The neutral S_Tl defect (6-fold site) in Tl₃NbS₂Se₂ (space group No. 42) (32-atom host supercell) was studied in PBE0, where its calculated widest gap near the Fermi level equals 1.866 eV, its calculated gap between filled and empty levels equals 1.363 eV, its net spin moment of the cell equals 1 μB and its largest spin moment on one atom equals 0.275 μB.
Within DFT-r2SCAN, Bi substituting for Si in Ge7Si (space group P3m1) (1 in 4) (remark: doubtful) is found to have a substitution energy of 1.2 eV.
Within WC, the (010) Na₅LiC₆ surface (space group No. 44) (d_slab = 18.2 Å) is found to have a calculated smallest direct gap of 3.297 eV.
ZrTaNbVC₄ (space group No. 160) was studied in DFT-r2SCAN, where its density of states within about 0.4 eV of the Fermi level equals 0.357 states/eV per atom.
The neutral V_K defect in antifluorite K₂Te (24-atom host supercell) was studied in DFT-r2SCAN, where its calculated widest gap near the Fermi level equals 2.527 eV and its calculated gap between filled and empty levels equals 0.000 eV.
The neutral Se_Pt defect (site 1 of 4) in Pt₄SSe₃Te₄ (space group No. 156) (36-atom host supercell) was studied in PBE+D3(BJ), where its mean outward shift of the defect site's first shell of neighbours equals 0.162 Å and its largest shift of a host atom equals 0.195 Å.
Within DFT-PBE, the (010) TiPdSi₂ surface (space group No. 11) (d_slab = 7.1 Å) is found to have a surface energy of 1.3 J/m2.
Within DFT (LDA), the (111) surface of diamond-cubic Ge (space group Fd-3m) (16.4 Å film, hydrogen-capped) is found to have a surface energy relative to the bulk and H2 molecules of 0.172 J/m².